{"compound": "clean Ru(0001)", "system": "reaction HfCp(NMe2)3 → C11H22HfN3* + H* (by C-H scission; HfCp(NMe2)3 = (cyclopentadienyl)tris(dimethylamido)hafnium) at a full inhibitor layer of 1,3-dimethylimidazol-2-ylidene (bound by IMe → C5H7N2* + ½ H2; 3.8 per nm²), less one molecule per cell,, 1.57 nm² supercell", "method": "r2SCAN+rVV10", "reacting C-H distance at the transition state [Å]": 1.88, "reacting H-Ru distance at the transition state [Å]": 1.79, "reacting C-Ru distance at the transition state [Å]": 3.40}